First-principles data

formula  symmetry  method  result
trigonal Be2CdZnO4  P3m1  MACE-MPA-0 (machine-learned potential)  isotropic shear modulus μ (Hill approximation) 43.49 GPa; modulus of elasticity (Hill average) 118.0 GPa; elastic stiffness coefficient c11 175.8 GPa; elastic stiffness coefficient c12 94.96 GPa; elastic stiffness coefficient c13 100.2 GPa; elastic stiffness coefficient c33 340.7 GPa
rhombohedral NaBiSeTe  R3m  vdW-DF-C09  isotropic shear modulus μ (Hill approximation) 21.05 GPa; modulus of elasticity (Hill average) 52.75 GPa; elastic stiffness coefficient c11 70.73 GPa; elastic stiffness coefficient c12 21.02 GPa; elastic stiffness coefficient c13 23.69 GPa
cubic Sr2TiGeO6  Fm-3m  PET-OMat-S (machine-learned potential)  isotropic shear modulus μ (Hill approximation) 107.6 GPa; modulus of elasticity (Hill average) 266.0 GPa; elastic stiffness coefficient c11 291.0 GPa; elastic stiffness coefficient c12 106.4 GPa; elastic stiffness coefficient c44 119.2 GPa; ν_VRH 0.236
rhombohedral Sc2GeTe  R-3m  PET-OMat-S (machine-learned potential)  isotropic shear modulus μ (Hill approximation) 37.55 GPa; modulus of elasticity (Hill average) 94.02 GPa; E − E(P63/mmc) 20.46 meV atom⁻¹; ν_VRH 0.252; speed of sound (longitudinal, polycrystalline) 4.701 km/s; S-wave velocity of the polycrystalline material 2.707 km/s
tetragonal Ca3SnS4  P4/mmm  DFT-PBEsol  isotropic shear modulus μ (Hill approximation) 36.85 GPa; modulus of elasticity (Hill average) 92.09 GPa; ν_VRH 0.250; speed of sound (longitudinal, polycrystalline) 5.748 km/s; S-wave velocity of the polycrystalline material 3.320 km/s
orthorhombic CaSnSeTe  Pmm2  SevenNet-0 (machine-learned potential)  isotropic shear modulus μ (Hill approximation) 11.90 GPa; modulus of elasticity (Hill average) 31.32 GPa; ν_VRH 0.316; speed of sound (longitudinal, polycrystalline) 3.019 km/s; S-wave velocity of the polycrystalline material 1.566 km/s; Debye temperature from elastic wave velocities 165.6 K
monoclinic LuGdO4  Cm  SevenNet-0 (machine-learned potential)  isotropic shear modulus μ (Hill approximation) 45.70 GPa; modulus of elasticity (Hill average) 122.6 GPa; ν_VRH 0.342; speed of sound (longitudinal, polycrystalline) 4.717 km/s; S-wave velocity of the polycrystalline material 2.313 km/s; Debye temperature from elastic wave velocities 330.3 K
cubic Sr3PCl3  Pm-3m  PET-OMAD-S (machine-learned potential)  isotropic shear modulus μ (Hill approximation) 22.60 GPa; modulus of elasticity (Hill average) 55.90 GPa; elastic stiffness coefficient c11 89.23 GPa; elastic stiffness coefficient c12 8.41 GPa; elastic stiffness coefficient c44 15.00 GPa; ν_VRH 0.236
rhombohedral SrCaO2  R-3m  PET-OMat-S+D3(BJ) (machine-learned potential)  isotropic shear modulus μ (Hill approximation) 64.75 GPa; modulus of elasticity (Hill average) 159.6 GPa; elastic stiffness coefficient c11 180.4 GPa; elastic stiffness coefficient c12 56.82 GPa; elastic stiffness coefficient c13 59.08 GPa; elastic stiffness coefficient c33 184.1 GPa
Ti2In2N  R-3m  MACE-MPA-0 (machine-learned potential)  isotropic shear modulus μ (Hill approximation) 56.32 GPa; modulus of elasticity (Hill average) 146.2 GPa; elastic stiffness coefficient c11 210.6 GPa; elastic stiffness coefficient c12 82.47 GPa; elastic stiffness coefficient c13 58.77 GPa; elastic stiffness coefficient c33 267.7 GPa
orthorhombic Sc2SiGe  Amm2  PET-OMAD-S (machine-learned potential)  isotropic shear modulus μ (Hill approximation) 67.07 GPa; modulus of elasticity (Hill average) 163.7 GPa; ν_VRH 0.221; speed of sound (longitudinal, polycrystalline) 6.537 km/s; S-wave velocity of the polycrystalline material 3.914 km/s; Debye temperature from elastic wave velocities 491.3 K
trigonal Al6N2P3As  P3m1  PET-MAD-S 1.6 (machine-learned potential)  isotropic shear modulus μ (Hill approximation) 52.07 GPa; modulus of elasticity (Hill average) 132.5 GPa; elastic stiffness coefficient c11 155.2 GPa; elastic stiffness coefficient c12 61.93 GPa; elastic stiffness coefficient c13 54.21 GPa; elastic stiffness coefficient c33 233.6 GPa